Crystal	Space group	lab value	Theory	Polycrystalline longitudinal sound velocity [km/s]	Speed of sound (shear waves, polycrystal) [km/s]	Debye temperature Θ_D from the average sound velocity [K]
hexagonal SiGe	P6_3/mmc	-	DFT-PBEsol	5.048	2.461	315.2
tetragonal CaGe2 (calcium digermanide)	I4/mmm	-	DFT-PBE	3.992	1.936	229.9
rock-salt SnS	Fm-3m	SnS (Pnma): longitudinal speed of sound 3715 m/s (ultrasonic pulse echo), transverse speed of sound 1701 m/s (ultrasonic pulse echo); SnS (orthorhombic, Pnma): Debye temperature 270 K (80 K)	DFT-r2SCAN	4.515	2.562	292.5
half-Heusler yttrium palladium bismuthide	-	-	DFT-r2SCAN	3.967	2.152	244.6